First-principles data

NiFe2O4 (P4_122) (temperature: 300) was studied in Boltzmann equation in r²SCAN+U, where its mean relative phonon linewidth at 300 K (BTE, r2SCAN+U) equals 1.22 % and its κC/(κP + κC) at T = 300 K (r2SCAN+U phonon BTE) equals 2.56 %.

HfVO4 (P2/c) (temperature: 300) was studied in Boltzmann equation in r²SCAN+U, where its mean relative phonon linewidth at 300 K (BTE, r2SCAN+U) equals 1.94 % and its κC/(κP + κC) at T = 300 K (r2SCAN+U phonon BTE) equals 5.25 %.